r2SCAN+rVV10 predicts that monoclinic neodymium dysprosium indium selenide (NdDy2In3Se6) (C2/m) has a Dy–Se nearest-neighbor distance of 2.86 angstrom, a Nd–Se nearest-neighbor distance of 2.94 angstrom and an In–Se nearest-neighbor distance of 3.21 angstrom.
r²SCAN gives A15 V3Ge an avg. Bader vol. (V) of 11.7 Å³ and an avg. Bader vol. (Ge) of 18.2 Å³.
r2SCAN+rVV10 predicts that Sr4N2Br (R-3m) has an intraband plasma frequency of 1.75 eV, a √⟨v_F²⟩ of 4.95 ×10⁵ m/s, a product of resistivity and mean free path of 79.4 ×10⁻¹⁶ Ω m², a plasma frequency along the direction where it is lowest of 0.08 eV, an ωp,max of 2.14 eV and a resistivity–mean free path product along the best axis of 53.0 ×10⁻¹⁶ Ω m².
r²SCAN gives tetragonal Pt-Cu-Ga compound Pt4Cu3Ga (P4/mmm) a Pt–Cu nearest-neighbor distance of 2.60 angstrom and a Pt–Ga nearest-neighbor distance of 2.60 angstrom.
r2SCAN+rVV10 predicts that C3H3O3N3 (C2/c) has a formation energy from the elements of -0.71 eV atom⁻¹.
HSE gives monoclinic potassium copper scandium selenide (KCuScSe3) (P2_1/m) a computed band-gap energy of 0.00 eV.
r²SCAN predicts that tetragonal Y-Au-In compound Y4Au3In (P4/mmm) has a computed band-gap energy of 0.00 eV.
r²SCAN predicts that hexagonal Zr-Ni-Al compound ZrNiAl (P-62m) has a modulus of elasticity in shear of 77.8 GPa, a modulus of elasticity of 199 GPa, a Poisson coefficient of 0.28, a density ρ of 6.18 g/cm^3, an inverse volume compressibility of 148 GPa and an AU of 0.82.
r2SCAN+rVV10 gives tetragonal Cs2GeI2Br2 (I4/mmm) a CBM effective mass of 0.27 m₀.
HSE predicts that 6H-BaRuO3 (P63/mmc) has a computed band gap in one spin channel of 2.30 eV.
r2SCAN + spin-orbit coupling gives orthorhombic barium zinc zirconium selenide (Ba2ZnZrSe5) (Cmc2_1) a VB split-off energy of 0.32 eV, a VB spin splitting of 0.00 meV, a linear spin-splitting coefficient for holes of 0.08 eV Å and a conduction-band spin splitting of 0.00 meV.
r2SCAN+rVV10 gives trigonal thallium cadmium neptunium chloride (TlCdNpCl6) (P-31c) a formation energy from the elements of -1.80 eV atom⁻¹.
r²SCAN gives orthorhombic rhodium gallium arsenide (Rh4GaAs) (Pmc2_1) a ρλ product along the least favorable axis of 19.0 ×10⁻¹⁶ Ω m².
r²SCAN predicts that cubic Sc-Cu-Zn compound Sc6Cu7Zn16 (Fm-3m) has a L* value of 81, a CIELAB red-green coordinate a* of -1, a b* coordinate in CIELAB colour space of 8 and a metric chroma C*ab of 8.
r²SCAN gives orthorhombic Gd2O5C (Cmcm) a me* along a of 2.3 m₀, an electron effective mass along b of 2.6 m₀ and an electron effective mass along c of 6.9 m₀.
HSE predicts that orthorhombic vanadium tungsten oxide (VW4O12) (Fmmm) has a maximum absolute local magnetic moment on V (atomic-sphere integration) of 1.84 μ_B and a maximum absolute local magnetic moment on W (atomic-sphere integration) of 0.48 μ_B.
r²SCAN predicts that Sr3WO6 (C2/m) has an energy separation between the two highest valence bands of 0.10 eV.
r²SCAN gives monoclinic Sc-Mg-Ir compound Sc8MgIr2 (C2/m) a stiffness coefficient c46 of -7.3 GPa.
r2SCAN+rVV10 shifted to the HSE06 gap predicts that rhombohedral potassium barium uranium sulfide (KBa3US6) (R-3c) has a zero-frequency electronic refractive index of 2.20, a high-frequency dielectric constant ε∞ of 4.85, an index of refraction n for 589 nm light of 2.32, a static electronic birefringence of 0.040, a refractive-index anisotropy at 589 nm of 0.049 and an energy at which direct absorption first reaches 1 per micrometre of 3.22 eV.
r²SCAN predicts that monoclinic La-Y-Cu-Ga compound LaY2Cu4Ga2 (C2/m) has an intraband plasma frequency of 3.62 eV, a √⟨v_F²⟩ of 3.61 ×10⁵ m/s, a product of resistivity and mean free path of 14.9 ×10⁻¹⁶ Ω m², a plasma frequency along the direction where it is lowest of 2.88 eV, an ωp,max of 4.44 eV and a resistivity–mean free path product along the best axis of 11.3 ×10⁻¹⁶ Ω m².
r²SCAN predicts that orthorhombic Sr-Cu-Ag compound Sr2CuAg3 (Fmmm) has an occupation n_3d per Cu atom of 9.9, a copper 3d band centre (filled states only, Fermi level at zero) of -2.57 eV, an occupation n_4d per Ag atom of 9.9 and a silver 4d band centre (filled states only, Fermi level at zero) of -5.07 eV.
r2SCAN+rVV10 gives AgMg2AlSe4 (I-42m) a principal EFG component Vzz at the Al site of -0.21 ×10²¹ V/m², a ηQ(Al) of 0.00, an Al quadrupolar coupling constant CQ (absolute value) of 0.740 MHz, a highest-frequency Al NQR line of 0.222 MHz, a principal EFG component Vzz at the Se site of 9.95 ×10²¹ V/m² and a ηQ(Se) of 0.08.
r²SCAN predicts that tetragonal Zr-Pt-Bi compound Zr2Pt2Bi (P4/mbm) has a Bi quadrupolar coupling constant CQ (absolute value) of 56.3 MHz and a highest-frequency Bi NQR line of 9.38 MHz.
r²SCAN gives monoclinic platinum zinc silicide (Pt2ZnSi2) (C2/m) an average QTAIM charge of Pt of -1.24 e, an average QTAIM charge of Zn of 0.60 e and an average QTAIM charge of Si of 0.94 e.